## hydroxylated monoclinic HfO2(-111), with 2.3 terminal OH and 2.3 bridging OH per nm², surface Hf atom (bonded to 6 O, and to N of the adsorbate; 1.5 Å below the adsorbate-free surface's top heavy atom) beside intact adsorbed SiH(NMe2)3, coverage 0.76 per nm²
r2SCAN ΔSCF on r2SCAN+rVV10 geometries results
remark: its lab check passed, but had no case like this; less sure for a transition metal in a compound
binding energy offset of the hafnium 4f7/2 photoemission peak from the substrate's own peak: 0.19 eV
initial-state term of ΔEB(Hf 4f7/2) relative to the substrate line: 0.17 eV
final-state component of the Hf 4f7/2 CLS (referenced to the substrate line): 0.02 eV